DFT results

## oxygen vacancy with incorporated sulfur near the interface between amorphous HfO₂ and the amorphous In₃GaZn₂O₈ beneath it, 0.5 Å into the amorphous In3GaZn2O8 from interface 1
HSE06 results
remark: one site in one model; shallow levels aren't counted; includes a wider rearrangement of the stack
stable charge with the Fermi level at the VBM of amorphous In3GaZn2O8: 4 e
stable charge with the Fermi level at the CBM of amorphous In3GaZn2O8: 0.00 e